DFT results

According to transition-state theory on rev-vdW-DF2//r2SCAN+rVV10, the reaction SiH2(NEt2)2 → SiH(NEt2)2* + H* (SiH2(NEt2)2 = bis(diethylamino)silane) at a full inhibitor layer of (dimethylamino)trimethylsilane (bound by SiMe3(NMe2) → SiC5H14N* + ½ H2; 1.9 per nm²) on clean (0001) facet of Ru (1.57 nm² cell, gas at 10 Pa) (remark: not checked against measurements; from a constrained structure, not a true saddle; the inhibitors move aside, over an unknown barrier; the rate leaves out the wait in a deeper state, so may be far too fast; the top may be a constrained point on the way into the layer; with estimated vibrations) has a log10 of the net rate per site in s⁻¹ at 150 °C, ignoring competing reactions of -7.0, a log10 of the net rate per site in s⁻¹ at 250 °C, ignoring competing reactions of -6.3 and a log10 of the net rate per site in s⁻¹ at 350 °C, ignoring competing reactions of -5.7. According to PBEsol, Fe_i migration in ferroelectric orthorhombic HfO2 (path: the lowest for long-range travel along one line, charge 0) (remark: not checked against measurements) has an E_mig of 1.56 eV and a pressure derivative of the migration barrier, dE_m/dP of 2.3 Å^3. According to TASK on r2SCAN geometries, Ge (Fd-3m) with Sn on 1.56% of the Ge sites (6.8×10²⁰ cm⁻³) (periodic array of neutral dopants, at the undoped r2SCAN lattice, no spin-orbit coupling, conduction band edge taken at L) (remark: not checked against measurements) has a dopant-induced VB edge shift (host-core reference) of 0.023 eV, a retained spectral weight at the valence band maximum (VBM) of 99 %, a Sn contribution to the valence band maximum of 2.4 %, a shift of the conduction band minimum on doping, referenced to the host atomic cores of 0.018 eV, a fraction of spectral weight preserved at the conduction band edge of 99 % and an atom-projected weight of Sn at the conduction band edge E_C of 1.0 %. At the r2SCAN+rVV10 level, a free-standing (111) film of 10 cation layers cut from monoclinic (P21/c) ZrO2 (bare) (remark: this method missed its lab check) shows a Δd_1,2/d_bulk (cation layers counted from the surface, average of both surfaces) of -0.2 %, a Δd_2,3/d_bulk (cation layers counted from the surface, average of both surfaces) of 0.2 %, a Δd_3,4/d_bulk (cation layers counted from the surface, average of both surfaces) of 0.2 %, a Δd_4,5/d_bulk (cation layers counted from the surface, average of both surfaces) of 0.1 % and a Δd_5,6/d_bulk (cation layers counted from the surface, average of both surfaces) of 0.1 %. At the LDA on rescaled PBEsol geometries level, the Co (11-24) surface in P63/mmc (unreconstructed, vicinal to (0001)) (remark: not checked against measurements) shows a surface energy of 3.39 J/m2. Experimentally, Co (phase not stated) has a mean surface energy of 1.95 J/m² (at melting point). According to HSE06 on r2SCAN+rVV10 geometries, a free-standing (010) film of 6 cation layers cut from monoclinic (P21/c) Hf0.5Zr0.5O2 (Hf and Zr in alternate planes, bare) (remark: this method missed its lab check; the k-mesh can miss a band edge) has a bulk-referenced ionization potential (average of the two surfaces) of 8.91 eV. According to harmonic transition-state theory on optB88-vdW//rev-vdW-DF2, the reaction C2H4* → CH2CH* + H* on Rh(111) precovered with 6.0 CH3C per nm² (1.01 nm² cell) (remark: the same calculation in rev-vdW-DF2 missed its lab check on clean surfaces' barriers; any barrier to entering the layer is left out) has a log10 of the reactive uptake coefficient at 300 °C, excluding site blocking by the layer of -1.8. According to HSE06+rVV10 on r2SCAN+rVV10 geometries, an isolated Rh atom on unsupported graphene with a divacancy whose rim has 4 C sites occupied by O (remark: not checked against measurements) has an out-of-plane migration barrier through the layer from the landing site of 1.94 eV and a ΔE‡ for passage through the sheet from the most stable site of 1.99 eV. According to r2SCAN+rVV10, h-BN-like bulk AlN (layers kept flat) with 8.33% cation-site Zn and 8.33% anion-site O substitution (stress-free, one quasi-random Al44Zn4N44O4 cell) has an average effective coordination number of Al of 4.6, a mean bond length around Al of 1.938 Å, an average effective coordination number of Zn of 4.7, a mean bond length around Zn of 2.062 Å, an average effective coordination number of N of 4.6 and a mean bond length around N of 1.944 Å. At the HSE06 ΔSCF level, an O atom (bonded to 2 Si at 1.61 to 1.67 Å with an angle of 139°; 3.3 Å from the defect's centre; 0.7 Å into the amorphous SiO2 from the Si/SiO2 interface at the channel's upper face) at a Si dangling bond (backed by three Si, a centre of the Pb family) (charge 0; spin moment 1 μB; 0.8 Å into the Si from the Si/SiO2 interface at the channel's upper face) in a stack of HfO2/SiO2 gate stack on Si(110) (remark: atoms' shifts narrowly missed their lab check; one small model of the interface; the mean of any spin-split line) shows an O 1s core-level shift (CLS) referenced to the same atom in the defect-free cell of 0.00 eV. According to HSE06 (relaxed in HSE06), amorphous gallium zinc oxide (2:1 Ga:Zn) with one O replaced by N (at an O site originally bonded to Ga at 1.85 Å, Ga at 1.92 Å, Zn at 2.20 Å, Zn at 2.24 Å, Fermi level at the conduction band minimum, against ½N2 and ½O2) (remark: a learned potential made the glass; not checked against measurements, and a related check on crystals missed; one site in one model; may include the glass's own relaxation) has a formation energy of the defect in the +1 charge state of 6.40 eV, a formation energy of the defect in the 0 charge state of 4.82 eV and a formation energy of the defect in the -1 charge state of 3.42 eV. According to ωB97X-D3(BJ), gaseous SnMeBr⁻ (doublet, anion of: bromo(methyl)tin) has a zero-point vibrational energy of 0.962 eV, a lowest normal-mode frequency (harmonic) of 120 1/cm and a highest harmonic frequency ω_max of 3123 1/cm. At the PBEsol on HSE06 geometries level, a Si antisite on the Hf site in zircon-type HfSiO4 (charge +1, spin 1/2, about C1 symmetry, nucleus: Si with 4 O at 1.57 to 1.67 Å, 1.67 Å from the atom with the most spin) (remark: a lower, rearranged state exists) shows a Voronoi spin population of the atom of -0.011 electrons. At the PBEsol level, AlScNi2 in Fm-3m (remark: not checked against measurements) shows a spin-summed Fermi surface area of 34.5 Å⁻², a Fermi velocity averaged over the Fermi surface of 5.23 ×10⁵ m/s and a density of states at the Fermi level of 0.555 states/(eV atom). At the HSE06 level, the C adatom defect in free-standing monolayer h-BN (remark: such values missed their lab check) shows a trap level E_t − E_v (+/0) of 0.80 eV, a (+1/0) charge transition level relative to the vacuum level of -5.77 eV, an acceptor ionization energy (0/-) of 3.38 eV and a (0/-1) charge transition level relative to the vacuum level of -3.19 eV. At the r2SCAN level, an In atom (bonded to 5 O; 3.98 Å from the defect) at interstitial H (charge -1; as H on metal; nearest metals Ga at 1.6 Å, In at 2.7 Å, Zn at 2.8 Å, In at 3.1 Å and Ga at 3.5 Å) in amorphous oxide with a metal composition of In:Ga:Zn = 2:2:1 (remark: not checked against measurements; a learned potential made the glass; usually not the lowest form at this charge; includes a lasting rearrangement of the glass; without the cell's charged background, about 0.2 eV higher per unit of positive charge; with the core hole its sign may differ) shows an initial-state indium 1s core-electron binding energy minus its mean value in the film without defects of 0.18 eV and a change in the atom's initial-state In 1s binding energy on introducing the defect of 0.07 eV.